DFT results

We ran r2SCAN+rVV10 on one H2 molecule in non-crystalline Ga₂O₃ (saddle point at a single cell's diffusion bottleneck, in an Ga5O5 ring, centered 1.83 Å from the closest atom of the guest-free glass, closest contact d(H–O) = 1.72 Å) (remark: a learned potential made the glass; bonds of the glass change; for the intact gas, which may also react with the glass) and found that its maximum guest harmonic frequency in the frozen-host approximation is 4030 cm-1, its 2nd largest harmonic wavenumber of the guest species with the host immobilized is 1030 cm-1, its 3rd highest guest harmonic frequency in the frozen-host approximation is 1010 cm-1, its harmonic vibrational frequency of the guest's 4th highest mode with the glass atoms frozen is 890 cm-1 and its harmonic vibrational frequency of the guest's 5th highest mode with the glass atoms frozen is 790 cm-1. When a shorted MIM capacitor with a wurtzite AlN(0001) dielectric and Ni(111) electrodes (single-domain film of 8 cation layers, abrupt interfaces, fcc-Ni coherently strained to the film) is calculated with PBEsol on r2SCAN+rVV10 geometries (remark: the same calculation in r2SCAN+rVV10 missed its lab check; includes any change in the interface's bonding), the switching-induced shift of the electron injection barrier (P away from minus toward the electrode) is -0.23 eV. We ran LDA on rutile TiO2 with 2 Al for Ti and 1 O vacancy in 16 formula units (lowest arrangement found, (110) film clamped to the lattice of MoO2, space group P1, the ideal rutile cell's axes a ≤ b) (remark: the same calculation in r2SCAN+rVV10 missed its lab check; the rutile cell can't hold a distortion that may lower it; functionals disagree on whether it's polar; for one orientation of the dopants; the cell is polar, so this may be a frozen ferroelectric's response; r2SCAN+rVV10 missed a lab check of how strain shifts anatase's soft mode; undoped rutile TiO2 comes out much too soft) and found that its soft phonon frequency for polarization along a is 46 cm-1, its soft-mode frequency ωs in the b direction is 46 cm-1, its soft-mode frequency ωs in the c direction is 46 cm-1, its proportion of the ionic dielectric response along a arising from the soft phonon is 0.26, its proportion of the ionic dielectric response along b arising from the soft phonon is 0.26 and its proportion of the ionic dielectric response along c arising from the soft phonon is 0.26. When an O atom (bonded to H and C; donating an H bond to O) of intact adsorbed hexafluoroacetylacetone (enol) on amorphous Al₂O₃ bearing 7.2 OH groups per square nanometer (coverage 0.90 × 10¹⁴ cm⁻²) is calculated with r2SCAN on r2SCAN+rVV10 geometries (remark: one small patch, and a learned potential made the glass; the surface is metastable, as it has a lower form), the Bader charge on O in the ground state is -1.22 e, the Bader charge on O in the core-hole state, including the charge of the hole is -0.73 e and the ΔN_Bader of the adsorbate (core-hole state minus ground state, overestimates charge transfer) is 0.20. When a regular O atom near the interface of amorphous SiO2 on amorphous InGaZnO4 (4.2 Å into the amorphous InGaZnO4 from interface 1, total charge +1, reaction: O-H → H on another O, sought towards the channel's middle) is calculated with HSE06 + transition-state theory with a kT/h prefactor (remark: one path at one site in one model; not checked against measurements), the zero-point-corrected log10 of the reverse reaction rate in s⁻¹ at 125 °C is 10.0 and the zero-point-corrected log10 of the reverse reaction rate in s⁻¹ at 400 °C is 11.4. We ran PBEsol on polar orthorhombic (Pca21) ZrO2 with Sr on 6.25% of the cation sites and compensating vacancies on 3.12% of the O sites (stress-free, one quasi-random Zr30Sr2O62 cell, uniform polarization reversal with oxygen crossing the cation planes, through Pbcm) (remark: not checked against measurements) and found that its polarisation switching barrier is 120.2 meV per formula unit, its energy difference between the reversed and initial states at fixed dopant positions is 0.1 meV per formula unit and its ferroelectric polarization Ps along c, half of the total reversal 2P_s is 62.5 μC cm⁻². We ran r2SCAN+rVV10 on a free-standing (112) film of 7 cation layers cut from tetragonal (P42/nmc) HfO2 (indexed on a 3.6 × 3.6 × 5.2 Å cell, bare) (remark: not checked against measurements; the film left that phase as it relaxed, and what it became depends on the search) and found that its average cation Bader charge in cation layer 7 (counted from the surface with the higher vacuum level) is 2.59 e. We ran RPBE//rev-vdW-DF2 on the step in which adsorbed CH₂C(O)CHC(O)CHO and adsorbed O react to give adsorbed CH₂C(O)CHC(O)CO and adsorbed OH on Cu(111) and found that its energy barrier measured from the isolated adsorbed reactants is 0.53 eV. When the dissociation of adsorbed AlCl₃I into adsorbed AlCl₃ and I on the Al/Sc-terminated Al₃Sc(111) surface is calculated with harmonic transition-state theory on rev-vdW-DF2 (remark: this method missed its lab check on barriers), the decadic logarithm of the forward rate coefficient in s⁻¹ at 200 °C is 10.5, the decadic logarithm of the forward rate coefficient in s⁻¹ at 300 °C is 10.8, the decadic logarithm of the forward rate coefficient in s⁻¹ at 400 °C is 11.0 and the log10 of the reverse reaction rate per site in s⁻¹ at unit coverages and 300 °C is 4.5. We ran rev-vdW-DF2 on r2SCAN+rVV10 geometries on one Ar atom in amorphous phosphosilicate with a 1:8 phosphorus-to-silicon atom ratio (represented by Si₃₂P₄O₇₄) (bottleneck of one cell, ring = 8 Si + 2 P + 10 O, d(bottleneck center–nearest atom) = 2.11 Å in the unperturbed host, guest–host d_min = 2.81 Å for Ar···O) (remark: not checked against measurements; the glass is a bond-switching model) and found that its gas permeation barrier, taken as the maximum insertion energy along the easiest path through the glass with respect to the free gas is 1.07 eV and its migration barrier from the lowest-energy site to the highest saddle point on the most favorable path through the glass is 1.27 eV. When atomic Cl adsorbed on Si-terminated hexagonal MoSi2(10-11) is calculated with r2SCAN+rVV10//rev-vdW-DF2 (remark: the same calculation in rev-vdW-DF2 missed its lab check), the adsorption energy ΔE_ads (exothermic negative) is -3.73 eV and the E_f (vs. HCl(g), H₂(g)) is -1.46 eV. When an In atom (bonded to 6 O; 3.22 Å from the defect) at interstitial H (charge -1; as a hydroxyl; nearest metals Ga at 2.4 Å, In at 2.6 Å, In at 2.6 Å, Zn at 3.0 Å and Ga at 3.2 Å) in amorphous InGaZnO₄ quenched at 270 K/ps is calculated with HSE06 on r2SCAN geometries (remark: such values missed their lab check, which had only other elements; a learned potential made the glass; it may ionize in a larger cell; metals trap two of the electrons, and in HSE06 such forms are almost never as stable as charge +1; includes a lasting rearrangement of the glass), the ¹¹⁵In quadrupolar coupling constant C_Q is 144 MHz. We ran LAK on r2SCAN geometries on an In atom (neighbours O at 2.03, 2.10, 2.16, 2.20 and 2.25 Å; nearest metal In at 3.32 Å; 2.56 Å from the defect) at interstitial H (charge +1; as a hydroxyl; nearest metals In at 2.6 Å, In at 2.7 Å, In at 2.8 Å, In at 2.9 Å and In at 3.1 Å) in amorphous In₂O₃ (a-In₂O₃) (remark: such values missed their lab check, which had only other elements; a learned potential made the glass) and found that its ¹¹⁵In quadrupolar coupling constant C_Q is -207 MHz and its ηQ is 0.79. When the reaction BHCl2* → BHCl* + Cl* on Ir(111) is calculated with harmonic transition-state theory on optB88-vdW//rev-vdW-DF2 (remark: the same calculation in rev-vdW-DF2 missed its lab check on barriers), the decadic logarithm of the forward rate coefficient in s⁻¹ at 200 °C is 11.6, the decadic logarithm of the forward rate coefficient in s⁻¹ at 300 °C is 11.9, the decadic logarithm of the forward rate coefficient in s⁻¹ at 400 °C is 12.0, the log10 of the reverse reaction rate per site in s⁻¹ at unit coverages and 300 °C is 8.5 and the log10 of the probability of reaction per surface impingement from the gas at 300 °C is 0.0. When the gas-phase dissociative electron attachment e⁻ + SiF4(NMe3) → SiF3(NMe3) + F⁻ is calculated with ωB97M-V//ωB97X-D3(BJ) (remark: not checked against measurements), the thermodynamic energy threshold E_thr at 0 K is 3.48 eV. When the etch step (*Si)SiF3 + *Ge-F → *Si + *Ge + SiF4(g) (SiF4 leaving, with a neighbour's F; once the site has reacted with 2 F2; Ge in place of one of the site's Si neighbours) on Si(100)-(2×1) surface with every surface dimer terminated by one F per atom (in-plane supercell area: 1.18 nm2) is calculated with r2SCAN+rVV10, the Si-F separation at the saddle point (bond formed in the reaction) is 1.66 Å, the Ge-F separation at the saddle point (bond broken in the reaction) is 2.20 Å, the Si···Si separation in the transition state, a bond that is broken is 2.73 Å and the ω_imag at the TS, lower bound on its absolute value is 96 cm-1. We ran DD-PBE0 on HSE06 geometries on the C interstitial in beta-Si₃N₄ (space group #176) (charge -1, spin 1/2, about Cs symmetry, nucleus: Si with 5 N at 1.76 to 1.94 Å, 1.9 Å from the atom with the most spin) (remark: the isotropic part lacks core polarization) and found that its ²⁹Si a_iso is 23.3 MHz and its axial spin-dipolar term b of the ²⁹Si A-tensor (A∥ = a_iso + 2b) is 0.28 MHz. We ran PBEsol ΔSCF on r2SCAN+rVV10 geometries on a C atom (in C10H18HfNO; bonded to 3 H and C; one of 2 alike) of the adsorbed product of the step O-Hf(C5H5)(NMe2)2* + iPrOH → O-Hf(C5H5)(NMe2)(OiPr)* + HNMe2 (earlier: HfCp(NMe2)3 binds at O-H and loses NMe2 as HNMe2) on α-cristobalite SiO2(101) with 4.9 single silanols per nm² (coverage 0.61 per nm²) (remark: its lab check passed, but had no case like this; the product may have lower forms) and found that its C 1s core-electron binding energy (CEBE) from the adsorbate-free substrate's vacuum level on a scale anchored to one measured line is 290.01 eV. We ran RPBE on rescaled rev-vdW-DF2 geometries on Si in place of one Rh atom 0.5 Å below the Si-terminated MnP-type RhSi(011) surface (axis convention b < a < c, Si relaxes away from the substitutional site) (remark: the same calculation in rev-vdW-DF2 missed its lab check on pure metals; reference state: a whole plane shifted sideways, so it may depend on the slab's size) and found that its E_seg (vs. equivalent site 3.3 Å deep, negative when this site is preferred) is -0.44 eV. We ran optB88-vdW//r2SCAN+rVV10 on the reaction BuSH → C4H9S* + H* (by C-H scission; BuSH = butanethiol) on clean (101̄0) facet of Ru (0.92 nm² periodic slab model) (remark: not checked against measurements; its electronic state is in doubt; r2SCAN+rVV10's magnetism here may be an artefact) and found that its ΔE_rxn (separated reactants → adsorbed products) is -2.06 eV. We ran r2SCAN+rVV10//rev-vdW-DF2 on the reaction Mo(acac)* + H* → Mo* + Hacac* on Mo(321) (Hacac: acetylacetone (enol), acac: acetylacetonate) (remark: the same calculation in rev-vdW-DF2 missed its lab check; a much lower path may exist; only an estimate, as no saddle converged) and found that its energy barrier measured from the isolated adsorbed reactants is 2.88 eV. We ran PBEsol + transition-state theory with r2SCAN vibrations on the Al vacancy on Al-terminated D022 Al3Hf(112) (top atoms shifted to the lowest form found in the cut's own cell) (remark: the same calculation in r2SCAN missed its lab check on pure metals' adatoms; its lowest form is Hf vacancy plus Hf on Al's site) and found that its log10 of the defect diffusivity along [111̄] in cm²/s at 300 °C is -17.0, its log10 [δ_sD_s (cm³/s)] along [111̄], 100 °C, stoichiometric compound is -46.2, its log10 [δ_sD_s (cm³/s)] along [111̄], 300 °C, stoichiometric compound is -32.8 and its log10 [δ_sD_s (cm³/s)] along [111̄], 400 °C, stoichiometric compound is -29.1. We ran HSE06 on interstitial O in amorphous In-Ga-Zn oxide (In:Ga:Zn = 5:1:3) (at a site where it rests at charge 0 as a peroxide ion, with O bonded to Ga at 2.03 Å, Zn at 2.14 Å, In at 2.37 Å, and O bonded to Zn at 2.13 Å, Zn at 2.21 Å, In at 2.31 Å) (remark: a learned potential made the glass; not checked against measurements, and a related check on crystals missed; one site in one model) and found that its (0/-2) level relative to the valence band maximum is 1.50 eV. We ran r2SCAN+rVV10 on the reaction O-H* + WF6 → O-WF5* + HF (first ligand exchange) on hydroxylated monoclinic ZrO2(-111), with 4.5 bridging OH per nm² (computational cell spanning 1.33 nm^2) (remark: other bonds change too) and found that its TS bond length of the new H-F bond is 1.11 Å, its TS bond length of the new W-O bond is 1.91 Å, its TS bond length of the scissile O-H bond is 1.25 Å, its TS bond length of the scissile W-F bond is 2.24 Å and its lower bound on the magnitude of the unstable-mode frequency at the transition state is 584 cm-1. We ran optB88-vdW//rev-vdW-DF2 on an adlayer of atomic C on Al-terminated NiAl(100) (1.0 nm² cell) (remark: not checked against measurements; the surface itself rearranges; at best metastable in rev-vdW-DF2) and found that its E_f per adsorbate at 10.0 nm⁻² (average, referenced to CH₄(g) and H₂(g)) is 1.80 eV. When the reaction SiH2I2(g) → SiH2I* + I* (dissociative adsorption) at the two atoms of one dimer (bare Ge and bare Ge) on Ge(001)-(2×1):H surface, apart from the reacting sites (2.56 nm² simulation cell) is calculated with r2SCAN+rVV10 (remark: this method missed its lab check on barriers), the ΔE‡ (from the adsorbed state) is 0.13 eV, the ETS relative to separated reactants is -0.53 eV, the backward reaction barrier is 1.63 eV and the overall barrier height, largest energy difference between any state and a later, higher one is 0.13 eV. We ran HSE06 ΔSCF on r2SCAN geometries on Mo replacing Zn in zinc oxide (ZnO) (charge +4, atom: O with 1 Mo at 1.81 Å and 2 Zn at 2.17 Å, 1.8 Å from the defect) (remark: such values missed their lab check) and found that its O 1s core-electron binding energy shift (ΔCEBE) relative to the pristine lattice is 3.19 eV. When the gas-phase dissociative ionization e⁻ + IrClBr → IrCl + Br⁺ + 2 e⁻ is calculated with PBE0-D3(BJ)//ωB97X-D3(BJ) (remark: not checked against measurements; includes a large, rough spin-orbit shift), the thermodynamic energy threshold E_thr at 0 K is 15.27 eV. When an O self-interstitial in magnesium oxide (MgO) (lowest-energy configuration for each charge state) is calculated with HSE06 (remark: not checked against measurements), the triply degenerate eigenvalue of the elastic dipole tensor (q = -2, EF = Ev, > 0 for dilatation of the crystal) is 30.0 eV. When the reaction [C6H5N]H* + MoF6 → [C6H5N]MoF5* + HF at a full inhibitor layer of aniline (bound by aniline → C6H6N* + ½ H2; 4.5 per nm²) on bare (100) face of TiN (1.78 nm² slab cell, gas phase at 10 Pa) is calculated with transition-state theory on optB88-vdW//r2SCAN+rVV10 (remark: not checked against measurements; from a constrained structure, not a true saddle; the adsorbed precursor is ionized, so this holds only at about one per cell; the top may be a constrained point on the way into the layer; with estimated vibrations), the log10 of the rate constant from the adsorbed state in s⁻¹ at 400 °C is -1.0. When AlH(CH₃)₂ adsorbed on θ-CuAl₂(001) with Al termination is calculated with RPBE//rev-vdW-DF2 (remark: the same calculation in rev-vdW-DF2 missed its lab check on binding energies), the ΔG of adsorption at 200 °C and a pressure of 10 Pa, harmonic adsorbate model is 0.33 eV, the ΔG of adsorption at 300 °C and a pressure of 10 Pa, harmonic adsorbate model is 0.59 eV and the ΔG of adsorption at 400 °C and a pressure of 10 Pa, harmonic adsorbate model is 0.84 eV. We ran PBE0-D3(BJ)/SMD//B3LYP-D4 on Ti–O bond cleavage in Ti(OH)₃-OTi(OH)₃ (a cluster model of TiO₂) by F⁻ in aqueous solution (3 additional explicit water molecules, 1 M etchant, pathway in which the metal first binds the incoming group) (remark: this method missed its lab check; the metal has fewer neighbors than in many solids, so may react far more easily than its film; the metal may hold too few waters; ωB97M-V's barriers on metals are below measured ones; forms with a further bridge, which can be much lower, were left out) and found that its ΔG‡(25 °C, largest rise from reactants or any earlier minimum) is 41.4 kJ mol⁻¹ and its log10 k (Eyring, per bond, k in s⁻¹, 25 °C, 1 M etchant) is 5.5.